Computed values

3C-SiC (F-43m), Cd on C's site, charge +1, 3 unpaired electrons, no free-carrier scattering, 1e20 defects/cm³ by PBEsol (partly with r2SCAN force constants) + T-matrix and Boltzmann transport (remark: the same calculation in r2SCAN missed its lab check on dopants that give free carriers; the defect's scattering is probably a little low; leaves out scattering by the defect's spin or reorientation; may not be converged in the phonon mesh; from a small supercell, whose images affect the defect strongly) -> lattice thermal conductivity (T = 300 K, boundary mean free path Λb = 20 nm) 28.0 W/m·K, lattice thermal conductivity (T = 300 K, boundary mean free path Λb = 100 nm) 60.4 W/m·K, lattice thermal conductivity (T = 300 K, boundary mean free path Λb = 1000 nm) 103 W/m·K